Calculated properties

## wurtzite GaP, (11-20) slab, 5.7 Å film
LDA results
remark: doubtful: it includes the strain energy of another functional's geometry
surface energy: 0.97 J/m2
experiment: GaP (zinc-blende, F-43m): surface energy 1.9 J/m² ((110) face)

## SrB2C2 (I4/mcm), (100) slab, 10.8 Å film
PBEsol results
surface energy: 2.09 J/m2